Simulation summary

Within DFT-r2SCAN, Ac₃P₂S(001) [Immm] is found to have a specific surface energy of 0.90 J/m^2. Within r2SCAN+rVV10, the (101) surface of La4O4S3 [Amm2] is found to have a specific surface energy of 0.91 J/m^2. Within DFT-r2SCAN, Bi₈CoIn₃Nb₄O₂₈(010) [P2] (spin-unpolarized) (remark: may be polar) is found to have a specific surface energy of 1.06 J/m^2. The (10-1) surface of Cu2CdGeTe3Se [Cm] was studied in r2SCAN+rVV10 (remark: may be polar), where its specific surface energy equals 0.53 J/m^2. Within DFT-r2SCAN, ZrTi₂Bi(001) [Cmcm] is found to have a specific surface energy of 1.30 J/m^2. Within DFT-r2SCAN, Y₇MoNi₈Bi₈(110) [F-43m] is found to have a specific surface energy of 1.04 J/m^2. The (101) surface of ZnGa2SiAs4 [I-42m] was studied in r2SCAN+rVV10, where its specific surface energy equals 1.09 J/m^2. The (2-10) surface of Sr3PbI8 [P-1] was studied in DFT-r2SCAN, where its specific surface energy equals 0.17 J/m^2. Nb₃SnH(111) [Ama2] was studied in DFT-r2SCAN, where its specific surface energy equals 2.08 J/m^2. Within DFT-r2SCAN, the (011) surface of CuCrO4 [Cmcm] is found to have a specific surface energy of 0.44 J/m^2. Within DFT-r2SCAN, Ac₅Ir₂O₁₂(001) [C2/m] is found to have a specific surface energy of 0.58 J/m^2. Within DFT-r2SCAN, La₇ScTa₈O₈N₁₆(2-10) [P1] is found to have a specific surface energy of 1.46 J/m^2. Within DFT-r2SCAN, CaZnO₂(102) [Pnma] is found to have a specific surface energy of 1.20 J/m^2. Within DFT-r2SCAN, ZrIr(101) [Cmcm] is found to have a specific surface energy of 1.87 J/m^2. Tm₂Ir₂Cu(001) [Immm] was studied in DFT-r2SCAN, where its specific surface energy equals 1.62 J/m^2. LaOS(100) [Cmce] was studied in r2SCAN+rVV10, where its specific surface energy equals 0.85 J/m^2. Within DFT-r2SCAN, PtSi₁₅B₈P₈(11-1) [C2] is found to have a specific surface energy of 1.59 J/m^2. Within DFT-r2SCAN, the (11-24) surface of YCuGe [P63/mmc] is found to have a specific surface energy of 1.38 J/m^2. MgHf₂Ni₉(10-11) [R-3m] was studied in DFT-r2SCAN, where its specific surface energy equals 2.30 J/m^2. Within DFT-r2SCAN, the (111) surface of CaAg2Ga [Pnma] is found to have a specific surface energy of 0.91 J/m^2. Ag₂ZnSiTe₄(102) [I-4] was studied in DFT-r2SCAN, where its specific surface energy equals 0.34 J/m^2. Within DFT-r2SCAN, B2 YMg(310) is found to have a specific surface energy of 1.11 J/m^2. Within r2SCAN+rVV10, CdC₄HO₄N₃·2H₂O(10-1) [P2₁/c] is found to have a specific surface energy of 0.47 J/m^2. The (011) surface of Bi11SnF36 [C2] was studied in DFT-r2SCAN (remark: perhaps lowered by a distortion), where its specific surface energy equals 0.35 J/m^2.